With DFT-r2SCAN, we obtain for Mg₂ScY (R-3m) a bulk modulus K of 41 GPa.
Calculations on SrGe₂O₅ (Pnma) with DFT-r2SCAN yield a bulk modulus K of 42 GPa.
With DFT-r2SCAN, we obtain for Ti₂MgN₃ (P-3m1) a bulk modulus K of 240 GPa.
With DFT-r2SCAN, we obtain for Lu₂Ca₂NaAsS₄ (C2/m) a bulk modulus K of 63 GPa.
With DFT-r2SCAN, we obtain for β-TeO2 (Pbca) a bulk modulus K of 41 GPa. In the lab, TeO2 (Pbca) shows a bulk modulus of 51.3 GPa (orthorhombic).
With DFT-r2SCAN, we obtain for Co3RuN4 (P-43m) a bulk modulus K of 195 GPa.
Calculations on FeMn₇NO₁₇ (P1) with r²SCAN+U yield a bulk modulus K of 139 GPa.
With DFT-PBEsol, we obtain for ZrInY₂N₂ (P6₃/mmc) a bulk modulus K of 124 GPa.
Calculations on Th₂YH₆ (P-3m1) with DFT-PBEsol yield a bulk modulus K of 94 GPa.
Calculations on TaTi₂HfN₄ (P6₃/mmc) with DFT-r2SCAN yield a bulk modulus K of 299 GPa.
Calculations on Mo₂BC (Cmcm) with DFT-PBEsol yield a bulk modulus K of 339 GPa.
Calculations on LiCuPo (F-43m) with DFT-r2SCAN yield a bulk modulus K of 50 GPa.